Simulation summary

crystal  symmetry  system  method  result
MoPt2-type Pt<sub>2</sub>V  Immm, orthorhombic  -  GGA-PBE  density of states within about 0.2 eV of the Fermi level 0.712 states/eV per atom; mean Fermi velocity 4.500 10⁵ m/s
AlPt  -  thin (001)-oriented layer, approx. thickness 7 Å, Ge instead of the outermost Al  DFT-LDA  work function 4.9 eV